Within DFT (PBE), a neutral Ru-on-Rh antisite in Al₂RhRu₃Ti₂ (space group I4̄m2, No. 119) (32-atom cell, from the pure elements) is found to have a formation energy of 0.8 eV.
Within DFT (r2SCAN), a neutral S vacancy (site 2 of 3) in Zn4S3Se (space group P3m1) (32-atom cell, from the pure elements) is found to have a formation energy of 4.2 eV.
A neutral vacant N site in B1 hafnium mononitride (32-atom cell, N-rich) was studied in DFT (r2SCAN) (remark: doubtful: it includes the strain energy of another functional's geometry), where its formation energy equals 3.5 eV.
Within DFT (PBEsol), Rb₄HCl₃ (space group P4/mmm, No. 123) is found to have an electron effective mass of 0.50 m_e.
A Si-for-Ge substitution (4-fold site) in gamma-germanium(IV) nitride (space group Fd3̄m, No. 227) (1 in 12) was studied in DFT (PBEsol), where its lattice constant a equals 8.208 Å, its mean distance from the doped site to its 4 nearest neighbours equals 1.815 Å and its change in volume per atom equals -1.452 %.
The (010) surface of AuCuSn8 (space group C222) (17.7 Å film) was studied in DFT (PBE), where its surface energy equals 0.3 J/m2.
Within DFT (PBE), NiPd(101̄0) (space group R3̄m, No. 166) (4.7 Å film) is found to have a mean distance to the nearest neighbour of 2.466 Å, a distance between the film's outermost nuclei of 3.538 Å and a shortest distance between two atoms of 2.397 Å.
Within DFT (PBE), In₂AgKSe₂(112̄0) (space group P3̄m1, No. 164) (6.1 Å film) (remark: doubtful) is found to have a density of states within about 0.2 eV of the Fermi level of 0.288 states/eV per atom.
Within rVV10, TiSnO₄(110) (space group I4₁md, No. 109) (4.7 Å film) is found to have a calculated band gap of 2.4 eV.
A neutral vacant Se site (next to 1 Mo and 2 Ti) in Mo₃TiS₄Se₄ (space group Pmm2, No. 25) (24-atom cell) was studied in DFT (LDA), where its density of states within about 0.4 eV of the Fermi level equals 0.209 states/eV per atom.
Within DFT (PBEsol), Ga₂AsCl (space group Pmn2₁, No. 31) is found to have a volume of 26 Å³/atom.
Within PW91, Ge₃Si(112̄0) (space group P3m1, No. 156) (9.9 Å film, hydrogen-capped) is found to have an ionization potential of 4.6 eV.